DFT results

[r2SCAN+U] A-site-ordered perovskite Ru4Cu3NdO12: O 2p orbital occupancy per atom = 4.9, mean energy of the filled oxygen 2p states measured from the Fermi level = -4.92 eV
[r2SCAN+U] Ni3O4 (Fd-3m): K_0 = 197 GPa
[r2SCAN+SOC] C8H12BGaIN4S2 (C2/m, no. 12): SOC-induced valence-band spin splitting = 0.00 meV, valence-band spin-splitting coefficient α = 0.00 eV Å, conduction-electron spin splitting = 0.00 meV, SOC-induced spin-splitting parameter α (conduction band) = 0.00 eV Å
[r2SCAN+rVV10] Sn4As2P (I-42m, no. 121): density of states at the Fermi level with spin-orbit coupling = 0.53 per eV per atom
[DFT-r2SCAN] FePd8Pt2 (C2/m): calculated energy gap including spin-orbit interaction = 0.00 eV
[DFT-r2SCAN] CuNi3 (Cmmm, no. 65): 450 nm reflectance = 61 %, 550 nm reflectance = 65 %, 633 nm reflectance = 68 %, 650 nm reflectance = 69 %
[r2SCAN+rVV10] Np2PdRbSe4 (Cmcm, no. 63): density of states at the Fermi level with spin-orbit coupling = 0.41 per eV per atom
[DFT-HSE06] PuCuRbTeSe2 (P21/m, no. 11): calculated energy gap = 0.00 eV
[r2SCAN+rVV10] BiPbKSe3 (P21/m, no. 11): Bi-site V_zz = -1.85 ×10²¹ V/m², η_Q(Bi) = 0.98, magnitude of C_Q(Bi) = 18.9 MHz, highest ν_NQR(Bi) = 2.89 MHz
[r2SCAN+U] W2ZnO6 (Cc, no. 9): electron band mass = 2.10 m_e
[DFT-r2SCAN] GaAg6 (R-3m, no. 166): average volume per atom = 17.1 Å³/atom
[DFT-r2SCAN] ScCuAl5 (P4/mmm): Sc 3d partial density of states at the Fermi level per eV per Sc atom = 0.51, Cu 3d partial density of states at the Fermi level per eV per Cu atom = 0.084, Al 3p partial density of states at the Fermi level per eV per Al atom = 0.17